aqueous cleavage of the Si-O bond of Si(CH=CH2)(OH)2-OSiH3 (a cluster model of a low-k film or a silane's monolayer) by HF with H3O⁺, 3 further explicit waters, etchant at 1 mol/L, its parts already together, associative path
functional: B3LYP-D4/C-PCM
remark: this method missed its lab check
G(top) − G(bottom) at 25 °C for the two points that set the ωB97M-V barrier: 70.0 kJ mol⁻¹